When TcAgLiCl₆ (P3̄1c) is calculated with r2SCAN, the number of electrons in occupied 4d states per Ag atom is 9.9, the DOS-weighted average of E − E_VBM over occupied Ag 4d states is -1.82 eV, the number of electrons in occupied 4d states per Tc atom is 5.1, the DOS-weighted average of E − E_VBM over occupied Tc 4d states is -3.16 eV, the number of electrons in occupied 3p states per Cl atom is 5.5 and the DOS-weighted average of E − E_VBM over occupied Cl 3p states is -2.69 eV.
We ran r2SCAN+rVV10 on C22H24N6O12Zn2 (P-1) and found that its number of electrons in occupied 2p states per C atom is 2.6, its DOS-weighted average of E − E_VBM over occupied C 2p states is -4.70 eV, its number of electrons in occupied 2p states per O atom is 4.9 and its DOS-weighted average of E − E_VBM over occupied O 2p states is -3.02 eV.